Q: What does DFT (r2SCAN) give for merenskyite (PdTe2)?
A: The electrical resistivity of a square nanowire 8 nm wide at 300 K (r2SCAN) is 39.8 μΩ·cm.

Task: estimate the DFT (r2SCAN) result for BaRh2Ga2 [I4/mmm].
Answer: electrical resistivity of a square nanowire 8 nm wide at 300 K (r2SCAN) 59.8 μΩ·cm

Task: estimate the DFT (r2SCAN) result for La5Ru2 [C2/c].
Answer: electrical resistivity of a square nanowire 8 nm wide at 300 K (r2SCAN) 238.2 μΩ·cm

Q: What does DFT (r2SCAN) give for Hf3BN2 [Cmcm]?
A: The electrical resistivity of a square nanowire 8 nm wide at 300 K (r2SCAN) is 28.3 μΩ·cm.